Compound & Symmetry & Case & Method & Result \\
\hline
N5 Nb2 Ti3 & I4/mmm & - & DFT (PBEsol) & lattice constant a 3.025 Å; lattice constant c 21.46 Å \\
As1 Ga6 P5 & P3m1 & substitutional selenium on the phosphorus site ($\mathrm{Se_{P}}$) (site 1 of 5), 1 in 15 & DFT (PBEsol) & lattice constant a 3.894 Å; lattice constant c 18.99 Å; mean distance from the doped site to its 4 nearest neighbours 2.531 Å; change in volume per atom 1.456 % \\
N3 Ti2 Zr1 & P-3m1 & substitutional tantalum on the zirconium site ($\mathrm{Ta_{Zr}}$), 1 in 4 & r2SCAN meta-GGA & lattice constant a 3.073 Å; lattice constant c 7.532 Å; mean distance from the doped site to its 6 nearest neighbours 2.207 Å; change in volume per atom -1.108 % \\
Hf1 N2 Zr1 & R-3m & substitutional molybdenum on the zirconium site ($\mathrm{Mo_{Zr}}$), 1 in 7 & r2SCAN meta-GGA & lattice constant a 3.201 Å; lattice constant c 15.79 Å; mean distance from the doped site to its 6 nearest neighbours 2.332 Å; change in volume per atom -1.029 % \\